Computed values

LaRhCuGa2 in #129 was studied in r²SCAN, where its La 5d projected DOS at the Fermi level (states/eV per La atom) equals 0.73, its La 4f projected DOS at the Fermi level (states/eV per La atom) equals 0.093, its Rh 4d projected DOS at the Fermi level (states/eV per Rh atom) equals 0.25, its Cu 3d projected DOS at the Fermi level (states/eV per Cu atom) equals 0.13, its Ga 4s projected DOS at the Fermi level (states/eV per Ga atom) equals 0.054 and its Ga 4p projected DOS at the Fermi level (states/eV per Ga atom) equals 0.49. Zr5Al3C in #193 was studied in r²SCAN, where its Zr 4d projected DOS at the Fermi level (states/eV per Zr atom) equals 0.91, its Al 3p projected DOS at the Fermi level (states/eV per Al atom) equals 0.34 and its C 2p projected DOS at the Fermi level (states/eV per C atom) equals 0.18.